First-principles data

CaGa2Br5Cl (P1, #1); HSE; computed E_g^dir 4.28 eV
KInCl2 (Cmcm, #63); HSE; computed E_g^dir 2.33 eV